Crystal; Symmetry; Case; Theory; Result
Cu2MoBr6 (101); No. 12; -; r²SCAN+rVV10; surface formation energy 0.25 J m-2
Zr3Ge (001); No. 86; -; the study of adsorption in HSE06 (starting from r²SCAN's structures); oxygen adsorption energy calculated with the HSE06 hybrid functional -3.673 eV
Ti5Al2Sn; No. 69; -; r²SCAN; K_0 113 GPa
ZrIr (010); No. 63; slab: large; BEEF-vdW, on RPBE's structures; ΔE_ads of H* (DFT, BEEF-vdW) -0.64 eV